First-principles data

formula; space group; system; theory; remark; result
hydroxyl-terminated beta-Ga₂O₃(010) with 5.8 terminal and 5.8 bridged OH per nm²; -; "band of the antisymmetric Ga-O stretch of OH bonded to two Ga (mixed with the skeletal bend at OH bonded to two Ga; Ga-O stretch of OH bonded to Ga; 8 modes per cell), supercell cross-section 1.4 nm²"; DFT-PBEsol; -; average length of the stretching bonds 1.893 Å
B1 magnesium monoxide; -; v_{O}–Li_{Mg}, most favourable atomic arrangement for each defect charge; DFT-HSE06; "the supercell may bias an open shell's anisotropy; not checked against measurements"; "defect level E(+1/0) − Ev, hydrostatic strain with ΔV/V₀ = -1.5% 3.215 eV; defect level E(+1/0) − Ev, hydrostatic strain with ΔV/V₀ = +1.5% 3.270 eV; ε(+1/0) − E_VBM at -2% (001) biaxial strain, lowest-energy orientation 3.151 eV; ε(+1/0) − E_VBM at +2% (001) biaxial strain, lowest-energy orientation 3.284 eV; Fermi level above EV at which the stable charge state changes between +1 and 0, for the lowest-energy defect orientation at -1% strain under uniaxial stress along [110] 3.202 eV; Fermi level above EV at which the stable charge state changes between +1 and 0, for the lowest-energy defect orientation at +1% strain under uniaxial stress along [110] 3.216 eV"
the gas-phase abstraction MoO2Cl2 + SiH3 → MoO2Cl + SiH3Cl; -; -; PW6B95-D3(BJ)//ωB97X-D3(BJ); the same calculation in ωB97M-V missed its lab check on transition metals' reaction enthalpies; heat of reaction ΔH at 298 K -44.9 kJ/mol
gaseous YI2(OH); -; name: hydroxodiiodoyttrium; ωB97X-D3(BJ); -; "distance between the central Y atom and a coordinating I atom 2.790 Å; r(Y-O) 1.977 Å; bond angle ∠(I–Y–I) 123 °; angle I-Y-O 118 °"
amorphous silicon oxycarbide with 9% C and no H (modelled as Si42C10O64); -; one CH4 molecule, at one cell's lowest site, centred 3.15 Å from the nearest atom of the undisturbed glass, closest contact H to O 2.77 Å, at rest; r²SCAN+rVV10; the glass is a bond-switching model; "Bader charge q_mol of the molecule 0.00 e; length of the molecule's longest bond 1.094 Å; maximum displacement magnitude among the glass matrix atoms 0.08 Å; E_strain (glass) 0.00 eV"
Ta replacing Ti at the 180° (100) DW in tetragonal-phase PbTiO₃; -; pseudomorphic to SrTiO₃, q = +1, defect coordinates (0.5, 0.5, 0.5) referred to the non-polar parent structure, defect coverage of one per 65 Å² of wall, planar wall displacement; PBEsol on r²SCAN+rVV10 geometries; "not checked against measurements; uncorrected for its images' field, which can attract the wall"; "easier-direction activation barrier for a domain-wall step across the defect 0.268 eV; migration barrier for the domain-wall step through the defect, harder direction 0.269 eV; highest overall energy barrier for domain-wall motion past the defect in the easier direction 0.356 eV; overall DW propagation barrier across the defect site (harder direction) 0.357 eV"
amorphous In-Ga-Zn oxide (In:Ga:Zn = 1:2:1); -; "Ga atom (neighbours O at 1.83, 1.83, 1.84 and 1.86 Å; nearest metal Zn at 3.09 Å; 4.48 Å from the defect) at an O vacancy (charge +1; the missing O was bonded to 3 Ga; nearest metals Ga at 1.8 Å, Ga at 1.8 Å, Ga at 2.4 Å, Ga at 3.3 Å and Zn at 3.4 Å)"; LAK on r²SCAN geometries; "not checked against measurements; a learned potential made the glass; the isotropic part lacks core polarization; this form is never the stable one in HSE06"; "⁶⁹Ga isotropic HFC constant 22.0 MHz; smallest-magnitude principal value of the ⁶⁹Ga hyperfine tensor 20.4 MHz; gallium-69 principal hyperfine parameter A of intermediate magnitude 20.5 MHz; ⁶⁹Ga hyperfine coupling Azz (largest-magnitude principal value) 25.0 MHz"
polar Pca2₁ phase of ZrO₂ with 6.25 cat.% Te; -; stress-free, single Zr₃₀Te₂O₆₄ special quasirandom structure, collective polarization reversal through the Pbcm intermediate with oxygen crossing the cation planes; r²SCAN+rVV10; -; "transition-state cell volume normalised by the number of cation sites 33.59 Å³; calculated energy gap (at the transition state) 3.65 eV"
β-ZrF₄(100) plus one ZrF₄ formula unit; -; ligand transfer F* + Hhfac → hfac* + HF, which hands hfac to the added Zr atom (originally bonded to 6 F), 1.54 nm^2 surface supercell; r²SCAN+rVV10; "this method missed its lab check on barriers; a lower path may exist; includes a rearrangement after desorption; the saddle may be that of another motion"; overall barrier including desorption (largest rise from any state to a later one) 1.03 eV
surface reaction CCHCH₂CCCH₂CHC(ads) + O(ads) → CCHCH₂CCCHCHC(ads) + OH(ads) on Rh(211); -; -; harmonic transition-state theory on r²SCAN+rVV10//rev-vdW-DF2; "the same calculation in rev-vdW-DF2 missed its lab check on barriers; the slab's lower magnetic state isn't used"; "200 °C forward rate constant per site at unit coverages, log10(k/s⁻¹) 3.8; 300 °C forward rate constant per site at unit coverages, log10(k/s⁻¹) 5.4; 400 °C forward rate constant per site at unit coverages, log10(k/s⁻¹) 6.5; log10 of the reverse reaction rate per site in s⁻¹ at unit coverages and 300 °C -1.4"
InGaZnO₄ (indium gallium zinc oxide); P2/m, No. 10; v_{O} defect, Ga and Zn ordered in rows, charge +2, on the O site with 1 Ga at 1.94 Å and 3 In at 2.21 to 2.23 Å, atom: In with 5 O at 2.10 to 2.21 Å, 2.4 Å from the defect; r²SCAN ΔSCF; such values missed their lab check, which had only other elements; "indium 3d core-electron binding energy minus its value at the same site in the defect-free lattice 0.93 eV; In 3d XPS chemical shift vs. the mean of all indium sites in the defect-free crystal 0.96 eV; initial-state contribution to the In 3d core-level shift relative to the same site in the perfect crystal 1.00 eV; final-state contribution to the In 3d core-level shift relative to the same site in the perfect crystal -0.07 eV"
gadolinium and silicon co-doped monoclinic ZrO₂ (P21/c) on 12.5% and 6.25% of cation sites respectively, with 3.12% of O sites vacant for charge compensation; -; 0 GPa, Zr₂₆Gd₄Si₂O₆₂ quasirandom supercell, single configuration; DFT (LDA); not checked against measurements; "shortest lattice parameter of the pseudocubic cell 5.146 Å; pseudocubic lattice parameter bpc, with apc ≤ bpc ≤ cpc 5.166 Å; max(apc, bpc, cpc) 5.281 Å"
H⁻ formation from gaseous RhHCl by electron-induced ion-pair dissociation, leaving RhCl⁺; -; -; B2GP-PLYP-D3(BJ)//ωB97X-D3(BJ); not checked against measurements; reaction threshold energy from thermochemistry at 0 K 10.99 eV
bare Pt(111) surface; -; "reaction HfCl4 → HfCl3* + Cl* at a full inhibitor layer of aniline (bound by aniline → aniline*; 1.8 per nm²), simulation cell cross-section 1.67 nm²"; r²SCAN+rVV10; not checked against measurements; reaction energy to the adsorbed products, relative to the separated reactants -2.03 eV
m-zirconium(IV) oxide; -; Zn_{Zr} defect, charge state -2; DFT-r2SCAN; -; "average Bader charge of 3 Zr atoms 3.4 Å from the defect center 2.65 e; average Bader charge of 2 Zr atoms 3.5 Å from the defect center 2.67 e; Q_Zr (Bader, single atom at r = 3.6 Å from the defect centre) 2.65 e; Q_O (Bader, single atom at r = 3.6 Å from the defect centre) -1.30 e; Q_Zr (Bader, single atom at r = 3.8 Å from the defect centre) 2.64 e"
single In adatom on unpassivated Ti-terminated TiN(111); -; no reaction with the surface; DFT-PBEsol; "the same calculation in r2SCAN+rVV10 missed its lab check; the slab's magnetism may be an artefact"; Eb = E_slab + E_atom − E_slab+atom 3.28 eV